Task: estimate the HSE06 result for the Sb$_{Si}$–As$_{Si}$ pair in Si (net spin 1 μB at charge +1 and 0 μB at charge 0) (remark: it has rearranged away from the named sites; the pair isn't bound at some charges; one vibration describes it poorly; such values missed their lab check).
Answer: Huang Rhys factor (charge +1, from the geometry of charge 0) 55, effective phonon energy (charge +1, along the +1/0 configuration coordinate) 13 meV and effective phonon energy (charge 0, along the +1/0 configuration coordinate) 13 meV

Task: estimate the r2SCAN result for an O atom (bonded to 2 Ga and 1 Zn; 3.35 Å from the defect) at interstitial H (charge +1; as a hydroxyl; nearest metals Ga at 2.4 Å, Zn at 2.5 Å, Ga at 2.6 Å, Zn at 3.1 Å and Zn at 3.1 Å) in amorphous Ga-Zn-O with Ga:Zn = 1:1 (remark: not checked against measurements; a learned potential made the glass; includes a lasting rearrangement of the glass; without the cell's charged background, about 0.2 eV higher per unit of positive charge; with the core hole its sign may differ).
Answer: initial-state O 1s binding-energy shift (relative to its element's mean in the defect-free film) 0.16 eV and initial-state O 1s binding-energy shift (relative to the same atom without the defect) -0.01 eV

Q: What does r2SCAN+rVV10 give for an O atom (bonded to N, and to W of the surface) of intact adsorbed N2O on pristine tungsten (110) substrate (coverage 0.88 per nm²) (remark: at best metastable, as a reacted form is lower)?
A: The bond length O-N is 1.44 Å, the bond length O-W (to the surface) is 2.01 Å and the height above the adsorbate-free surface's top heavy atom is 2.0 Å.

Q: What does r2SCAN give for an N dangling bond (backed by two Ga and one Al) with O in place of the N near the interface of Si3N4 on the polar faces of Al0.25Ga0.75N (1.0 Å into the Al0.25Ga0.75N from interface 2, the N face, (000-1), of Al0.25Ga0.75N against Si3N4) (remark: one site in one model; the defect moves or rebonds away from this site; not checked against measurements)?
A: The passivation reaction energy (negative if exothermic) exchanging atoms with O2 molecules and N2 molecules (Fermi level at mid-gap of Al0.25Ga0.75N) is -3.56 eV.

Task: estimate the optB88-vdW//rev-vdW-DF2 result for Ru(cymene)(tmm) adsorbed on Ru(0001) precovered with 7.5 NH per nm² (1.59 nm² cell, cymene: p-cymene, tmm: trimethylenemethane) (remark: the same calculation in rev-vdW-DF2 missed its lab check on clean surfaces; the layer has a lower arrangement that the search missed; it binds differently on the clean surface).
Answer: change in adsorption energy from the clean surface (positive if weaker) 0.52 eV

Q: What does detailed balance with unit sticking on RPBE//rev-vdW-DF2 give for IrCp(CO)2 adsorbed on Ir(100) (remark: the same calculation in rev-vdW-DF2 missed its lab check on binding energies; an adsorbate's ring lies on the surface, and has nearly left its metal)?
A: The log10 of the desorption rate constant in s⁻¹ (200 °C) is -7.4, the log10 of the desorption rate constant in s⁻¹ (300 °C) is -2.8 and the log10 of the desorption rate constant in s⁻¹ (400 °C) is 0.4.

Task: estimate the r2SCAN result for an O atom (bonded to 4 In; 3.21 Å from the defect) at an O vacancy holding two H (charge +2; as one H on metal and a hydroxyl; the missing O was bonded to 3 In; nearest metals In at 1.9 Å, In at 2.2 Å, In at 2.7 Å, In at 3.1 Å and In at 3.3 Å) in amorphous In-Zn-O with In:Zn = 5:1 (remark: such values missed their lab check; a learned potential made the glass; the sign means little, as η is near 1).
Answer: quadrupole coupling C_Q of ¹⁷O -2.60 MHz and field-gradient asymmetry η 0.95

Q: What does r2SCAN+rVV10//rev-vdW-DF2 give for the reaction 3 Cu(P(CH3)3)Cp(g) + 3/2 [Al(CH3)2Cl]2(g) → Cu3Al(s) + Al(CH3)2Cp(g) + AlCl3(g) + 2 CpH(g) + 3 P(CH3)3(g) + 2 C2H4(g) + H2(g) (remark: this method missed its lab check, putting depositions too far uphill)?
A: The electronic reaction energy is 2.96 eV, the reaction free energy with each gas at 1 bar (200 °C) is -0.78 eV, the reaction free energy with each gas at 1 bar (300 °C) is -1.47 eV and the reaction free energy with each gas at 1 bar (400 °C) is -2.13 eV.

Task: estimate the rev-vdW-DF2 on r2SCAN+rVV10 geometries result for one N2 molecule in CaMgSi$_{2}$O$_{6}$ with an amorphous structure (at one cell's lowest site, centred 2.09 Å from the nearest atom of the undisturbed glass, closest contact N to O 2.60 Å) (remark: not checked against measurements; a learned potential made the glass; bonds of the glass change).
Answer: solution energy (from the free gas, negative if bound) 0.86 eV

Task: estimate the PBEsol result for Sr$_{5}$Ti$_{4}$O$_{13}$ in the Ruddlesden-Popper structure with 4 substitutional Ba on the Sr sublattice per 2-formula-unit cell (lowest arrangement found, stress-free, space group Fmm2, the ideal Ruddlesden-Popper cell's axes a ≤ b) (remark: not checked against measurements; functionals disagree on how polar it is; the cell is polar, so this may be a frozen ferroelectric's response; includes local shifts around the defects).
Answer: ionic polarization from formal charges 9.1 μC/cm²

Q: What does r2SCAN with semicore states give for the 36 Zn atoms in amorphous In-Ga-Zn oxide (In:Ga:Zn = 2:1:3) (defect-free, quenched sample 7) (remark: such values missed their lab check; a learned potential made the glass)?
A: The mean size of the quadrupole coupling C_Q of ⁶⁷Zn (over all) is 22.9 MHz, the mean size of the quadrupole coupling C_Q of ⁶⁷Zn (over the 30 bonded to 4 O) is 23.0 MHz and the mean size of the quadrupole coupling C_Q of ⁶⁷Zn (over the 5 bonded to 5 O) is 16.3 MHz.

Q: What does r2SCAN-D4/SMD//B3LYP-D4 with no outer waters give for the aqueous conversion of [GaI2(H2O)4]⁺ (octahedral, singlet) to [GaI2(H2O)2]⁺ (tetrahedral, singlet) (balanced by liquid water) (remark: not checked against measurements)?
A: The standard Gibbs energy change at 25 °C is 11.1 kJ/mol.

Q: What does HSE06 on r2SCAN+rVV10 geometries give for polar orthorhombic (Pca21) Hf0.5Zr0.5O2 with Sc on 3.12% of the cation sites and F on 1.56% of the anion sites (stress-free, one quasi-random Zr16Hf15ScO63F cell, uniform polarization reversal with the polar and spacer layers swapping roles) (remark: another path to the same state is lower)?
A: The calculated band gap (at the transition state) is 6.3 eV.

Task: estimate the HSE06 on r2SCAN geometries result for an O atom (bonded to 3 In and 1 Ga; 3.43 Å from the defect) at an O vacancy holding one H (charge -1; as H on metal; the missing O was bonded to 2 In and 2 Ga; nearest metals In at 1.6 Å, In at 2.0 Å, Ga at 2.2 Å, Ga at 3.0 Å and Ga at 3.3 Å) in amorphous In-Ga oxide (In:Ga = 2:1) (remark: such values missed their lab check; a learned potential made the glass; it may ionize in a larger cell; metals trap two of the electrons, and in HSE06 such forms are almost never as stable as charge +1; includes a lasting rearrangement of the glass).
Answer: quadrupole coupling C_Q of ¹⁷O -2.07 MHz

Q: What does PBEsol ΔSCF on r2SCAN+rVV10 geometries give for a C atom (bonded to 3 H and Al; one of 2 alike) of intact adsorbed AlMe2Cl on β-Si$_{3}$N$_{4}$(0001) surface with 6.0 F and 6.0 NH per nm² (coverage 0.67 per nm²) (remark: not checked against measurements)?
A: The core-level C 1s binding-energy shift (relative to C bonded to 3 H and Al in gaseous AlMe2Cl) is -1.43 eV.

Task: estimate the optB86b-vdW result for a bilayer of boron phosphide on WSSe (Se-W-S from the bottom) midway between AbA Ba and AbA Cb stacking (sites lettered from the bottom, anions in capitals, strained to a common lattice) (remark: not checked against measurements).
Answer: electrostatic potential step (vacuum above minus below) -586.0 mV

Task: estimate the HSE06 result for a near-interface Si vacancy at pseudomorphic Ge on Si(001) (3.4 Å into the Si from interface 1, at a site bonded to 4 Si) (remark: one site in one model; one charge is only metastable; a nearby site is lower; a lower state of another sort isn't counted; the defect moves or rebonds away from this site; this method missed its lab check).
Answer: transition level above valence band of Ge (0/-1) -0.23 eV, transition level below conduction band of Ge (0/-1) 0.68 eV, transition level above valence band of Si (0/-1) 0.73 eV, transition level below conduction band of Si (0/-1) 0.39 eV, transition level above valence band of Ge (-1/-2) -0.11 eV and transition level below conduction band of Ge (-1/-2) 0.56 eV

Q: What does r2SCAN give for the H$_{i}$–N$_{O}$ pair in OZn (net spin 1 μB at charge +1 and 0 μB at charge 0, in a metastable form at charge 0) (remark: one charge would lose its carrier to a band; from an extrapolated curve; such values missed their lab check)?
A: The relaxation energy (charge +1, from the geometry of charge 0) is 0.26 eV and the Huang Rhys factor (charge +1, from the geometry of charge 0) is 5.8.

Task: estimate the r2SCAN+rVV10//rev-vdW-DF2 result for the reaction MoO2I2* → MoOI2* + O* on Mo(110) precovered with 14.3 Zn per nm² (1.12 nm² cell) (remark: the same calculation in rev-vdW-DF2 missed its lab check on clean surfaces' barriers; an adsorbed state may be short-lived; it may split as it lands; DFT didn't follow the whole path).
Answer: activation barrier from the adsorbed reactant 1.20 eV

Task: estimate the RPBE on r2SCAN geometries result for substitutional K on the Ta site in amorphous Ta$_{50}$Si$_{20}$N$_{30}$ (mean over sites) (remark: not checked against measurements; a learned potential made the glass; some hops differ from the host atom's; only 2 sites gave a value; sites were chosen for an easy hop of the host's atom).
Answer: binding energy to a neighbouring Ta vacancy (positive if they attract) 1.33 eV

Task: estimate the HSE06 ΔSCF on r2SCAN geometries result for an In atom (with a share of the trapped electrons; neighbours O at 2.08, 2.14, 2.19, 2.29 and 2.43 Å; nearest metal Ga at 2.85 Å; 2.31 Å from the defect) at an O vacancy (charge 0; the missing O was bonded to 3 In and 1 Ga; nearest metals In at 1.5 Å, Ga at 1.8 Å, In at 2.3 Å, In at 2.4 Å and Zn at 3.0 Å) in amorphous In-Ga-Zn oxide (In:Ga:Zn = 3:1:2) (remark: not checked against measurements; a learned potential made the glass; it may ionize in a larger cell).
Answer: core-level In 3d binding-energy shift (relative to its element's mean in the defect-free film) -0.33 eV

Q: What does r2SCAN+rVV10//rev-vdW-DF2 give for Hf(HCl)Cp(NH)Cl2 adsorbed on Hf/N-terminated HfN(100) (remark: the same calculation in rev-vdW-DF2 missed its lab check; an adsorbate's ring lies on the surface, and has nearly left its metal; some starts fell apart, so it may be short-lived)?
A: The formation energy (against Hf(s), CH4(g), HCl(g), NH3(g) and H2(g)) is -2.93 eV.

Q: What does r2SCAN give for a Co$_{Ta}$ center in LiNbO3-type LiO$_{3}$Ta?
A: The Bader charge of the Co atom (defect charge +4) is 1.75 e, the Bader charge of the Co atom (defect charge +1) is 1.84 e, the Bader charge of the Co atom (defect charge 0) is 1.80 e, the Bader charge of the Co atom (defect charge -1) is 1.73 e and the Bader charge of the Co atom (defect charge -3) is 1.43 e.

Q: What does r2SCAN give for the Cl-decorated O vacancy close to the interface of HfSiO$_{4}$ on Si(001) (0.4 Å into the amorphous HfSiO4 from interface 1, the upper (001) face of Si against HfSiO4) (remark: one site in one model; not checked against measurements)?
A: The passivation reaction energy (negative if exothermic) exchanging atoms with Cl2 molecules (Fermi level at mid-gap of Si) is -1.35 eV and the passivation reaction energy (negative if exothermic) from HCl, releasing 1/2 H2 (Fermi level at mid-gap of Si) is -0.38 eV.